When CuAs2O6 [C2/m] is calculated with r2SCAN, the Cu RMS displacement per axis at 298 K is 0.078 Å, the As RMS displacement per axis at 298 K is 0.060 Å and the O RMS displacement per axis at 298 K is 0.072 Å.